{"formula": "amorphous InGaZnO4 of low density (4.75 g/cm³)", "case": "O atom (bonded to 2 In and 1 Ga; 2.68 Å from the defect) at interstitial H (charge -1; as H on metal; nearest metals Zn at 1.7 Å, In at 1.8 Å, Zn at 2.9 Å, In at 3.2 Å and Ga at 3.3 Å)", "xc": "LAK on r²SCAN geometries", "remark": "such values missed their lab check; a learned potential made the glass; usually not the lowest form at this charge", "quadrupole coupling C_Q of ¹⁷O [MHz]": 4.95}